{"compound": "LaFe₃Si₂", "space_group": "P6/mmm", "method": "r²SCAN", "enthalpy of formation [eV/atom]": -0.30}
{"compound": "CuGaI₄", "space_group": "I4̄", "method": "HSE", "theoretical minimum vertical gap between the valence and conduction bands [eV]": 3.03, "theoretical band gap with SOC [eV]": 2.72}
{"compound": "weberite-type Ca₂Sb₂O₇", "method": "HSE", "enthalpy of formation [eV/atom]": -2.18}
{"compound": "ZrPo₂", "space_group": "P3̄m1", "method": "r²SCAN+D4", "area-normalized exfoliation energy [meV Å⁻²]": 16.6}
{"compound": "PbZn₂O₄", "space_group": "Cmmm", "method": "r²SCAN+U", "enthalpy of formation [eV/atom]": -1.21}
{"compound": "Li2Mo3Te4", "space_group": "P-1", "method": "r²SCAN+rVV10", "magnetization M [μ_B/atom]": 0.00}
{"compound": "HfZr₇AgAl₂Pb₄N₄", "space_group": "Pm", "method": "r²SCAN", "compression modulus [GPa]": 99}
{"compound": "Y₃Cu₂Al₉", "space_group": "Immm", "method": "r²SCAN", "enthalpy of formation [eV/atom]": -0.46}
{"compound": "K₂TiO₃", "space_group": "Cc", "method": "r²SCAN", "magnetization M [μ_B/atom]": 0.00}
{"compound": "Ni₂TiO₄", "space_group": "Fd3̄m", "method": "r²SCAN+U", "theoretical energy band gap [eV]": 2.91}
{"compound": "Sc₃O", "space_group": "P3̄m1", "method": "a learned potential, at 300 K with vibrations, on a structure that the potential relaxed and DFT didn't", "volume at room temperature from a machine-learned potential including vibrational effects [A^3/atom]": 18.92}
{"compound": "Zr₉C₆As₄", "space_group": "R3̄m", "method": "r²SCAN", "enthalpy of formation [eV/atom]": -0.99}